Relaxed structures from a DFT study of these cases:
- an O vacancy with 2 N in place of 2 O beside it near the interface of monoclinic HfO2(001) on amorphous SiO2
- an O vacancy near the interface of monoclinic HfO2(001) on amorphous SiO2

They can include metastable forms and reference structures, such as a clean host or a free molecule. Learned potentials proposed many of the starting structures, and made any amorphous part.

A periodic cell (Hf50N2O175Si39), relaxed in r2SCAN:
266
Lattice="11.4649 0 0 0.1224 11.5557 0 0 0 26.6217" pbc="T T T"
O 0.542 4.091 0.04
O 10.492 1.846 0.093
O 2.874 8.651 0.082
O 7.934 8.855 0.126
O 3.449 11.327 0.093
O 1.163 6.743 0.192
O 6.125 4.176 0.305
O 2.773 2.3 0.506
O 9.646 5.294 0.544
O 0.581 9.316 0.496
O 7.446 0.26 0.619
Hf 5.673 11.411 0.688
O 5.444 7.025 0.755
Hf 3.534 6.785 0.945
Hf 9.99 9.024 0.976
Hf 0.774 2.239 1.214
Hf 7.74 4.497 1.236
Hf 9.116 0.799 1.397
Hf 4.709 3.196 1.391
Hf 2.394 10.1 1.546
Hf 0.124 5.591 1.579
Hf 6.809 7.996 1.684
O 1.183 0.32 1.774
O 8.289 2.691 1.801
O 3.593 4.902 1.751
O 5.84 9.737 1.896
O 10.62 7.362 2.006
O 5.457 1.445 2.37
O 10.113 10.695 2.392
O 0.895 3.777 2.535
O 7.732 6.167 2.461
O 3.272 8.357 2.562
O 10.797 1.75 2.726
O 8.6 8.67 2.734
O 6.279 4.022 2.824
O 1.663 6.278 2.818
O 3.835 10.962 2.798
O 3.52 2.846 3.235
O 10.319 5.123 3.235
O 8.125 0.559 3.287
O 1.219 9.732 3.258
O 5.868 7.575 3.499
Hf 0.186 0.001 3.645
Hf 7.113 2.289 3.691
Hf 2.598 4.618 3.696
Hf 9.475 6.969 3.718
Hf 4.813 9.345 3.758
Hf 3.954 1.05 4.041
Hf 10.834 3.352 4.145
Hf 1.748 7.937 4.125
Hf 8.638 10.301 4.099
Hf 6.3 5.684 4.177
O 1.916 0.764 4.421
O 8.828 3.044 4.493
O 4.301 5.385 4.477
O 6.63 10.015 4.472
O 11.206 7.555 4.572
O 5.842 1.302 5.047
O 10.518 10.546 5.04
O 1.285 3.628 5.092
O 8.196 5.919 5.117
O 3.619 8.236 5.156
O 11.117 1.458 5.314
O 6.565 3.758 5.393
O 2.038 6.072 5.408
O 8.925 8.378 5.392
O 4.355 10.708 5.379
O 3.569 2.034 5.917
O 1.336 8.991 5.912
O 8.248 11.275 5.939
O 10.472 4.366 5.962
O 5.933 6.573 6.067
Hf 1.56 1.726 6.276
Hf 8.447 4.041 6.341
Hf 6.258 10.92 6.329
Hf 3.904 6.341 6.375
Hf 10.822 8.62 6.351
Hf 9.874 0.408 6.7
Hf 5.295 2.705 6.738
Hf 0.745 5.065 6.775
Hf 7.668 7.346 6.815
Hf 3.078 9.638 6.756
O 8.916 2.209 7.114
O 4.333 4.491 7.136
O 6.677 9.105 7.141
O 2.153 11.459 7.09
O 11.297 6.862 7.239
O 10.859 10.278 7.641
O 6.175 1.006 7.682
O 1.622 3.349 7.7
O 8.552 5.633 7.771
O 3.969 7.95 7.75
O 0.065 1.29 7.89
O 6.983 3.6 7.988
O 2.43 5.91 8.024
O 4.744 10.477 7.997
O 9.324 8.189 8.065
O 8.802 0.066 8.539
O 1.959 9.271 8.51
O 4.232 2.354 8.613
O 11.126 4.719 8.604
O 6.659 7.016 8.708
Hf 7.853 1.842 8.899
Hf 3.301 4.186 8.947
Hf 1.032 11.094 8.865
Hf 5.59 8.764 9.031
Hf 10.209 6.514 9.076
Hf 0.083 2.884 9.313
Hf 4.66 0.492 9.361
Hf 7.1 5.175 9.42
Hf 2.485 7.535 9.443
Hf 9.327 9.833 9.412
O 2.661 0.104 9.804
O 9.58 2.482 9.805
O 5.092 4.831 9.816
O 7.323 9.526 9.774
O 0.519 7.059 9.94
O 11.245 10.092 10.201
O 6.548 0.779 10.276
O 1.97 3.143 10.276
O 4.404 7.545 10.287
O 0.35 1.023 10.421
O 8.96 5.335 10.391
O 7.288 3.245 10.536
O 2.793 5.529 10.6
O 4.997 10.108 10.67
O 9.658 7.869 10.769
O 2.107 8.85 11.132
O 4.278 1.407 11.223
O 11.241 3.836 11.247
O 8.961 10.869 11.195
Hf 2.22 1.374 11.379
Hf 4.721 5.894 11.534
O 6.729 6.088 11.51
Hf 9.202 3.614 11.563
Hf 6.975 10.4 11.645
Hf 0.113 8.149 11.745
Hf 6.139 2.128 11.832
Hf 10.846 11.436 11.858
Hf 1.523 4.591 12.029
Hf 3.501 9.548 12.34
O 5.055 3.804 12.42
Hf 8.399 7.016 12.409
O 7.444 8.724 12.455
O 1.511 6.795 12.598
O 10.99 9.701 12.708
N 1.26 0.295 12.778
O 9.747 1.549 12.789
O 2.567 2.942 12.821
O 7.244 0.598 12.895
O 7.684 2.973 13.01
O 4.012 7.716 12.951
O 9.337 4.889 13.104
O 5.225 10.663 13.115
O 3.386 5.347 13.205
O 10.503 6.993 13.176
Si 4.019 3.177 13.534
Si 8.349 1.617 13.62
Si 2.786 6.799 13.599
O 4.815 1.667 13.718
O 0.471 4.722 13.674
Si 10.576 5.518 13.963
N 2.158 9.629 14.027
Si 1.226 11.102 14.271
Si 5.109 0.146 14.363
O 8.145 6.927 14.398
O 11.12 10.95 14.835
O 3.954 3.647 15.037
O 2.493 7.186 15.137
O 8.381 1.682 15.248
O 6.382 0.241 15.327
Si 1.896 8.686 15.431
O 9.184 9.12 15.44
O 4.183 11.141 15.402
O 1.689 0.293 15.63
O 10.406 5.335 15.566
O 0.304 8.599 15.746
Si 8.374 7.731 15.764
Si 10.618 9.757 15.828
Si 7.054 1.415 16.196
O 6.124 2.751 16.308
Si 4.719 3.569 16.447
O 6.932 7.998 16.424
Si 2.973 11.056 16.434
O 2.582 9.492 16.684
O 4.917 5.115 16.844
O 9.163 6.978 16.994
Si 10.326 5.863 17.093
O 10.497 10.333 17.332
O 3.678 2.83 17.418
O 0.262 6.54 17.544
O 4.694 7.693 17.6
O 7.297 0.844 17.683
O 3.262 0.21 17.811
Si 6.17 8.372 17.779
Si 4.308 6.147 17.936
O 6.32 9.973 17.88
O 2.727 5.965 18.121
O 10.049 4.729 18.263
Si 3.134 1.706 18.422
O 1.577 1.943 18.747
Si 7.138 11.123 18.676
Si 1.299 6.34 18.762
Si 10.229 10.592 18.896
O 6.719 7.764 19.199
O 8.62 10.669 19.18
O 10.877 0.396 19.307
O 5.053 5.72 19.302
O 1.434 7.684 19.632
O 4.091 1.786 19.707
Si 10.758 4.401 19.721
O 0.73 5.156 19.713
Si 0.442 1.522 19.829
O 10.877 9.395 19.784
O 6.121 11.462 19.888
O 11.001 2.838 20.036
Si 6.219 6.504 20.086
O 7.466 5.531 20.355
Si 0.816 8.918 20.446
O 1.923 10.111 20.427
Si 4.924 0.814 20.688
O 9.867 4.915 20.98
O 1.242 0.99 21.162
O 5.533 6.876 21.521
O 3.882 11.552 21.517
O 5.901 1.735 21.571
Si 8.391 5.06 21.594
Si 2.274 11.237 21.552
O 5.266 4.227 21.97
O 0.566 8.517 22.005
O 7.795 3.639 22.172
Si 6.292 3.046 22.4
Si 5.064 5.726 22.565
O 8.335 6.216 22.754
O 1.772 10.614 22.992
O 3.563 5.846 23.089
Si 0.776 9.352 23.376
O 6.085 2.542 23.937
O 6.011 5.819 23.875
O 10.808 9.84 23.931
Si 7.393 6.605 24.033
O 10.119 0.711 24.324
O 1.69 4.734 24.335
O 7.1 8.165 24.285
O 11.261 2.985 24.402
Si 3.212 5.198 24.543
O 8.293 10.397 24.492
O 3.547 1.433 24.585
O 1.343 8.413 24.57
O 10.678 5.488 24.759
Si 9.819 10.766 24.792
Si 4.811 2.453 24.908
O 4.107 3.896 24.928
Si 0.331 4.369 25.054
Si 11.095 1.615 25.195
Si 7.275 9.422 25.306
O 8.119 6.021 25.368
O 1.128 1.06 25.657
O 3.447 6.24 25.698
O 5.943 10.213 25.717
Si 9.676 6.21 25.794
Si 2.762 1.094 25.969
O 10.127 7.724 26.002
Si 1.377 8.224 26.172
O 5.212 1.842 26.379
O 9.977 10.768 26.413

A periodic cell (Hf50N2O175Si39, charge +1, net moment 1 μB), relaxed in r2SCAN:
266
Lattice="11.4649 0 0 0.1224 11.5557 0 0 0 26.6217" pbc="T T T"
O 10.508 1.834 0.136
O 0.539 4.071 0.083
O 2.926 8.626 0.126
O 7.972 8.809 0.107
O 3.472 11.318 0.092
O 6.221 4.138 0.317
O 1.205 6.722 0.256
O 2.822 2.297 0.519
O 9.665 5.319 0.516
O 0.631 9.308 0.543
O 7.494 0.267 0.61
Hf 5.729 11.399 0.647
O 5.499 7.007 0.776
Hf 3.59 6.773 1.003
Hf 10.035 9.012 0.992
Hf 0.812 2.236 1.237
Hf 7.815 4.494 1.268
Hf 9.157 0.783 1.418
Hf 4.772 3.177 1.361
Hf 0.161 5.579 1.601
Hf 2.452 10.103 1.562
Hf 6.865 7.995 1.683
O 1.231 0.316 1.789
O 3.678 4.888 1.785
O 8.37 2.697 1.855
O 5.903 9.744 1.896
O 10.678 7.359 2.036
O 5.519 1.458 2.352
O 10.174 10.698 2.427
O 7.793 6.18 2.481
O 0.957 3.781 2.561
O 3.336 8.368 2.596
O 8.658 8.68 2.746
O 10.863 1.756 2.767
O 6.352 4.032 2.848
O 1.731 6.275 2.84
O 3.897 10.978 2.79
O 3.592 2.855 3.233
O 10.343 5.111 3.239
O 8.164 0.558 3.287
O 1.289 9.744 3.292
O 5.931 7.596 3.506
Hf 0.269 0.015 3.667
Hf 7.203 2.312 3.704
Hf 2.687 4.622 3.701
Hf 9.543 6.983 3.733
Hf 4.892 9.37 3.749
Hf 4.03 1.067 4.024
Hf 1.822 7.943 4.138
Hf 8.731 10.321 4.109
Hf 10.917 3.368 4.169
Hf 6.373 5.707 4.179
O 1.991 0.814 4.417
O 4.374 5.419 4.493
O 6.719 10.032 4.488
O 8.918 3.009 4.578
O 11.28 7.544 4.612
O 5.915 1.339 5.053
O 1.362 3.66 5.107
O 8.27 5.949 5.131
O 10.604 10.572 5.067
O 3.697 8.273 5.167
O 11.208 1.494 5.365
O 6.664 3.808 5.415
O 2.119 6.108 5.442
O 9.015 8.418 5.414
O 4.431 10.746 5.35
O 3.653 2.076 5.914
O 1.42 8.999 5.934
O 8.342 11.387 5.925
O 10.562 4.454 5.963
O 6.013 6.648 6.058
Hf 1.656 1.77 6.282
Hf 6.349 10.986 6.294
Hf 8.547 4.095 6.367
Hf 3.987 6.416 6.377
Hf 10.92 8.656 6.363
Hf 9.967 0.448 6.729
Hf 5.372 2.773 6.727
Hf 3.164 9.691 6.736
Hf 0.832 5.113 6.786
Hf 7.743 7.392 6.808
O 2.172 11.469 7.036
O 4.434 4.575 7.131
O 6.822 9.197 7.159
O 9.153 2.334 7.287
O 11.44 6.93 7.332
O 10.944 10.319 7.646
O 6.317 1.084 7.699
O 1.682 3.405 7.703
O 8.643 5.706 7.767
O 4.056 8.025 7.76
O 4.847 10.569 7.905
O 0.16 1.321 7.978
O 7.095 3.654 8.005
O 2.527 5.984 8.075
O 9.433 8.214 8.11
O 8.855 0.098 8.533
O 4.353 2.467 8.558
O 11.18 4.763 8.645
O 2.068 9.339 8.551
O 6.72 7.088 8.673
Hf 7.971 1.909 8.943
Hf 1.169 11.144 8.883
Hf 3.449 4.287 8.954
Hf 5.687 8.871 8.992
Hf 10.367 6.607 9.133
Hf 4.853 0.575 9.286
Hf 0.204 2.94 9.321
Hf 7.195 5.278 9.382
Hf 9.399 9.857 9.384
Hf 2.616 7.61 9.493
O 2.819 0.334 9.612
O 5.211 4.944 9.838
O 7.437 9.484 9.828
O 0.633 7.162 10.12
O 9.694 2.192 10.207
O 2.041 3.307 10.223
O 11.249 10.308 10.192
O 6.707 0.899 10.315
O 9.067 5.441 10.345
O 4.524 7.665 10.296
O 0.594 1.159 10.534
O 7.426 3.399 10.547
O 5.149 10.304 10.507
O 2.944 5.632 10.649
O 9.831 8.027 10.911
O 4.484 1.684 11.05
O 8.939 10.994 11.143
O 11.286 3.921 11.233
O 2.212 8.974 11.186
Hf 2.52 1.494 11.279
Hf 10.463 0.356 11.539
O 6.866 6.255 11.509
Hf 9.265 3.836 11.573
Hf 4.856 6.052 11.565
Hf 6.969 10.492 11.617
Hf 6.258 2.283 11.862
Hf 0.309 8.319 11.894
Hf 1.569 4.684 11.976
O 5.218 3.992 12.486
Hf 8.458 7.199 12.496
N 2.284 11.48 12.502
O 1.622 6.782 12.582
O 7.555 8.908 12.564
Hf 3.373 9.76 12.603
O 2.632 3.033 12.743
O 11.272 10.381 12.658
O 7.212 0.676 12.971
O 7.926 3.001 13.025
O 4.066 7.696 13.008
O 5.303 10.732 13.001
O 9.448 5.13 13.075
O 9.835 1.32 13.213
O 3.446 5.279 13.29
O 10.628 7.236 13.363
Si 4.022 3.482 13.525
O 4.845 1.842 13.568
O 0.523 4.817 13.649
Si 2.876 6.776 13.637
Si 8.339 1.6 13.769
N 1.604 9.146 13.918
Si 10.686 5.677 14.01
Si 4.949 0.304 14.161
Si 0.457 10.427 14.151
O 8.035 6.899 14.428
O 3.636 11.205 14.601
O 10.576 10.083 14.997
O 1.031 0.02 15.095
O 3.84 3.534 15.106
O 2.59 7.063 15.204
O 8.043 1.648 15.363
O 5.827 0.339 15.495
Si 1.795 8.459 15.488
O 10.506 5.413 15.595
Si 2.551 11.167 15.826
Si 8.064 7.211 15.998
O 0.372 8.196 16.182
Si 6.721 1.418 16.323
O 9.132 8.386 16.33
Si 10.519 9.158 16.317
O 2.543 9.628 16.356
O 6.607 7.68 16.478
O 5.898 2.805 16.558
Si 4.491 3.641 16.574
O 2.906 0.613 16.945
O 4.622 5.221 16.856
O 8.51 5.997 17.008
Si 10.038 5.483 17.155
O 3.424 3.055 17.635
O 4.341 7.769 17.634
O 10.644 10.078 17.62
O 7.068 0.747 17.744
Si 5.884 8.293 17.774
O 6.196 9.876 17.784
Si 3.916 6.219 17.934
O 11.067 6.501 17.904
O 2.307 6.064 17.964
O 10.09 4.171 18.139
Si 2.891 1.641 18.193
Si 7.011 10.966 18.675
O 1.39 1.707 18.753
Si 0.937 6.284 18.811
Si 10.121 10.445 19.101
O 8.501 10.511 19.127
O 6.418 7.721 19.2
O 3.943 1.135 19.279
O 4.605 5.801 19.342
O 10.699 0.282 19.494
Si 10.66 4.157 19.694
O 0.598 4.983 19.713
O 1.175 7.587 19.708
Si 0.342 1.358 19.947
O 6.092 11.201 19.986
Si 5.901 6.456 20.063
O 10.668 9.318 20.127
O 7.136 5.434 20.225
O 10.964 2.687 20.255
Si 4.791 0.606 20.54
O 1.796 9.98 20.492
Si 0.667 8.806 20.604
O 9.607 4.821 20.727
O 1.204 0.864 21.238
O 5.588 1.823 21.224
Si 8.159 4.976 21.398
O 5.376 6.864 21.545
O 3.819 11.435 21.514
Si 2.224 11.104 21.597
O 7.601 3.543 21.977
O 5.095 4.234 21.991
Si 6.091 2.978 22.217
O 0.56 8.364 22.155
Si 4.979 5.725 22.621
O 8.209 6.133 22.563
O 1.786 10.504 23.057
O 3.507 5.871 23.207
Si 0.792 9.261 23.474
O 5.964 2.338 23.715
O 6 5.814 23.874
Si 7.411 6.57 23.925
O 10.841 9.789 24.02
O 7.155 8.137 24.223
O 10.147 0.679 24.353
O 11.189 2.988 24.448
O 1.769 4.532 24.415
O 8.326 10.375 24.507
O 3.503 1.413 24.578
Si 3.244 5.12 24.622
O 1.386 8.336 24.648
Si 4.818 2.373 24.837
O 10.814 5.539 24.769
Si 9.845 10.742 24.832
O 4.23 3.864 24.932
Si 0.356 4.333 25.088
Si 11.09 1.607 25.23
O 8.23 6.003 25.207
Si 7.312 9.368 25.28
O 1.133 1.085 25.701
O 5.983 10.164 25.711
O 3.455 6.137 25.801
Si 9.735 6.224 25.755
Si 2.771 1.088 25.985
O 10.181 7.731 26.023
Si 1.422 8.197 26.243
O 5.266 1.8 26.311
O 10.001 10.758 26.454

A periodic cell (Hf50N2O175Si39, charge +1, net moment 1 μB), relaxed in r2SCAN:
266
Lattice="11.4649 0 0 0.1224 11.5557 0 0 0 26.6217" pbc="T T T"
O 0.546 4.085 0.045
O 10.495 1.842 0.098
O 2.888 8.645 0.089
O 7.944 8.845 0.123
O 3.451 11.322 0.095
O 1.181 6.738 0.203
O 6.137 4.166 0.308
O 2.785 2.296 0.512
O 9.654 5.294 0.543
O 0.594 9.312 0.502
O 7.455 0.251 0.63
Hf 5.682 11.401 0.675
O 5.466 7.013 0.758
Hf 3.554 6.781 0.935
Hf 10.001 9.02 0.972
Hf 0.783 2.237 1.212
Hf 7.752 4.496 1.235
Hf 9.127 0.794 1.397
Hf 4.716 3.19 1.385
Hf 2.404 10.098 1.547
Hf 0.136 5.588 1.576
Hf 6.825 7.995 1.681
O 1.192 0.317 1.782
O 8.298 2.69 1.808
O 3.604 4.903 1.758
O 5.846 9.73 1.896
O 10.635 7.361 2.011
O 5.469 1.45 2.376
O 10.127 10.695 2.403
O 0.908 3.776 2.539
O 7.748 6.167 2.467
O 3.286 8.354 2.574
O 10.81 1.751 2.733
O 8.614 8.672 2.735
O 6.291 4.027 2.828
O 1.667 6.276 2.833
O 3.847 10.964 2.794
O 3.528 2.846 3.235
O 10.329 5.121 3.239
O 8.142 0.561 3.296
O 1.234 9.731 3.268
O 5.885 7.577 3.505
Hf 0.202 -0.001 3.646
Hf 7.129 2.291 3.682
Hf 2.614 4.619 3.692
Hf 9.494 6.969 3.709
Hf 4.828 9.346 3.751
Hf 3.967 1.051 4.032
Hf 10.849 3.353 4.141
Hf 1.767 7.937 4.127
Hf 8.659 10.303 4.097
Hf 6.315 5.687 4.17
O 1.931 0.765 4.431
O 8.842 3.049 4.501
O 4.316 5.386 4.488
O 6.647 10.029 4.465
O 11.225 7.557 4.58
O 5.857 1.302 5.051
O 1.297 3.631 5.098
O 8.212 5.921 5.124
O 10.537 10.545 5.055
O 3.644 8.235 5.179
O 11.132 1.461 5.323
O 6.579 3.764 5.396
O 2.057 6.076 5.424
O 8.942 8.378 5.391
O 4.363 10.711 5.367
O 3.586 2.047 5.915
O 1.358 8.999 5.922
O 10.486 4.374 5.968
O 8.269 11.281 5.95
O 5.954 6.577 6.074
Hf 1.579 1.736 6.273
Hf 8.464 4.048 6.338
Hf 10.845 8.627 6.343
Hf 6.271 10.95 6.301
Hf 3.927 6.347 6.373
Hf 9.894 0.416 6.705
Hf 5.309 2.723 6.726
Hf 0.757 5.071 6.769
Hf 7.701 7.339 6.793
Hf 3.103 9.643 6.756
O 8.935 2.219 7.121
O 6.698 9.108 7.113
O 2.186 11.466 7.109
O 4.348 4.507 7.152
O 11.313 6.869 7.247
O 6.19 1.031 7.681
O 1.635 3.366 7.707
O 10.882 10.281 7.663
O 8.57 5.646 7.782
O 4.006 7.94 7.799
O 0.092 1.296 7.898
O 6.998 3.619 7.998
O 2.44 5.924 8.044
O 4.772 10.501 7.96
O 9.344 8.198 8.06
O 1.983 9.266 8.519
O 8.843 0.089 8.562
O 4.234 2.378 8.598
O 11.14 4.732 8.617
O 6.664 7.023 8.716
Hf 7.875 1.859 8.898
Hf 5.674 8.794 8.948
Hf 1.065 11.1 8.869
Hf 3.308 4.199 8.952
Hf 10.22 6.521 9.072
Hf 4.675 0.536 9.329
Hf 0.091 2.898 9.315
Hf 7.107 5.183 9.43
Hf 2.492 7.533 9.438
Hf 9.395 9.839 9.392
O 7.394 9.556 9.723
O 2.691 0.072 9.847
O 9.589 2.499 9.821
O 5.09 4.876 9.84
O 0.544 7.084 9.94
O 11.292 10.091 10.233
O 6.564 0.796 10.271
O 1.977 3.148 10.285
O 0.374 1.023 10.416
O 8.96 5.366 10.412
O 7.29 3.262 10.55
O 4.407 7.73 10.466
O 5.107 10.154 10.541
O 2.829 5.563 10.631
O 9.683 7.904 10.768
O 4.284 1.464 11.177
O 2.138 8.888 11.15
O 9.017 10.852 11.223
O 11.238 3.84 11.256
Hf 2.214 1.375 11.405
O 6.722 6.071 11.536
Hf 9.2 3.617 11.588
Hf 4.735 5.825 11.63
Hf 7.064 10.43 11.597
Hf 0.129 8.184 11.738
Hf 6.13 2.136 11.828
Hf 3.872 9.263 11.932
Hf 10.888 11.491 11.867
Hf 1.516 4.605 12.033
Hf 8.404 7.018 12.384
O 7.39 8.707 12.382
O 5.045 3.819 12.476
O 1.534 6.85 12.603
O 9.701 1.568 12.791
O 2.552 2.952 12.802
O 11.176 9.76 12.771
N 1.117 0.507 12.873
O 7.21 0.597 12.898
O 7.656 2.983 13.036
O 4.097 7.588 13.03
O 5.225 10.619 12.989
O 9.329 4.919 13.107
O 10.508 7.026 13.153
O 3.319 5.3 13.276
Si 8.307 1.615 13.634
Si 3.98 3.156 13.553
Si 2.777 6.785 13.64
O 4.754 1.626 13.662
O 0.464 4.765 13.666
Si 10.569 5.558 13.961
N 1.993 9.712 14.066
Si 5.018 0.081 14.26
Si 1.081 11.255 14.324
O 8.157 6.973 14.369
O 10.997 11.04 14.904
O 3.871 3.535 15.075
O 2.409 7.241 15.144
O 3.977 10.98 15.129
O 8.269 1.597 15.255
O 6.18 0.206 15.354
Si 1.757 8.7 15.481
O 9.074 9.195 15.463
O 10.408 5.385 15.561
O 1.621 0.358 15.687
O 0.17 8.63 15.743
Si 8.332 7.757 15.757
Si 10.506 9.819 15.87
Si 6.936 1.354 16.203
O 6.052 2.719 16.334
O 6.872 7.944 16.398
Si 2.95 11.074 16.365
Si 4.663 3.563 16.472
O 2.497 9.531 16.674
O 4.865 5.133 16.769
O 9.154 7.025 16.975
Si 10.319 5.911 17.091
O 10.442 10.347 17.385
O 3.632 2.92 17.518
O 0.253 6.594 17.544
O 3.455 0.263 17.63
O 4.651 7.685 17.606
O 7.219 0.785 17.681
Si 6.141 8.33 17.771
Si 4.282 6.129 17.914
O 6.3 9.925 17.875
O 2.702 5.963 18.109
O 10.048 4.766 18.245
Si 3.155 1.67 18.402
O 1.578 1.73 18.699
Si 7.09 11.075 18.697
Si 1.29 6.369 18.763
Si 10.179 10.576 18.957
O 5.057 5.66 19.249
O 6.713 7.705 19.17
O 8.57 10.643 19.22
O 10.813 0.377 19.393
O 1.45 7.714 19.627
O 4.071 1.713 19.71
Si 10.761 4.406 19.696
O 0.715 5.193 19.712
Si 0.438 1.48 19.831
O 10.848 9.367 19.81
O 6.073 11.386 19.912
O 11.06 2.845 19.953
Si 6.21 6.445 20.055
O 7.458 5.479 20.338
O 1.888 10.139 20.438
Si 0.805 8.923 20.46
Si 4.906 0.769 20.714
O 9.862 4.867 20.965
O 1.232 1.01 21.189
O 5.513 6.829 21.48
O 5.902 1.704 21.559
Si 8.387 5.024 21.581
Si 2.251 11.247 21.581
O 3.863 11.539 21.564
O 5.264 4.193 21.971
O 0.574 8.505 22.016
O 7.796 3.607 22.169
Si 6.294 3.012 22.393
Si 5.064 5.697 22.551
O 8.338 6.192 22.73
O 1.747 10.616 23.013
O 3.568 5.822 23.087
Si 0.77 9.34 23.389
O 6.09 2.507 23.931
O 6.018 5.815 23.855
O 10.799 9.813 23.946
Si 7.405 6.592 24.012
O 10.132 0.698 24.326
O 1.71 4.701 24.347
O 7.119 8.154 24.273
O 11.252 2.983 24.407
Si 3.227 5.179 24.544
O 8.292 10.399 24.499
O 3.549 1.427 24.588
O 1.351 8.404 24.579
O 10.703 5.494 24.761
Si 9.821 10.759 24.797
Si 4.821 2.437 24.906
O 4.133 3.888 24.94
Si 0.34 4.361 25.055
Si 11.097 1.611 25.197
O 8.135 6.011 25.348
Si 7.282 9.408 25.299
O 1.132 1.068 25.671
O 3.461 6.229 25.696
O 5.949 10.195 25.719
Si 9.686 6.206 25.788
Si 2.768 1.091 25.972
O 10.139 7.718 26.01
Si 1.389 8.219 26.179
O 5.222 1.828 26.38
O 9.982 10.766 26.42
